Computed values

When ScIn3Bi2O4 [Amm2] is calculated with SevenNet-0 (machine-learned potential) (remark: doubtful: the cell and its end members may not have kept one structure), the ΔH_mix relative to Sc2BiO2 (I4/mmm) and In2BiO2 (I4/mmm) is -35.25 meV atom⁻¹.